First-principles data

1. polar o-HfO2 with 6.25% of the cations replaced by Sc and 1.56% of the O sites left vacant as compensation, ε = +2% (biaxial), (001) film, Hf30Sc2O63 SQS supercell, uniform P reversal, spacer and polar layers trading places: DFT (PBEsol) (remark: the same calculation in r2SCAN+rVV10 missed its lab check; real films switch at far lower fields) intrinsic coercive field from the path's steepest slope (forward) 40.0 MV/cm, intrinsic coercive field from the path's steepest slope (backward) 33.3 MV/cm
2. polar orthorhombic (Pca21) ZrO2 with Zn on 6.25% of the cation sites and Mo on 6.25% of the cation sites, stress-free, one quasi-random Zr28Zn2Mo2O64 cell, uniform polarization reversal through the tetragonal structure: DFT (PBEsol) (remark: the same calculation in r2SCAN+rVV10 missed its lab check; probably an upper bound; the tetragonal structure is distorted; real films switch at far lower fields) intrinsic coercive field from the path's steepest slope (forward) 6.5 MV/cm, intrinsic coercive field from the path's steepest slope (backward) 6.2 MV/cm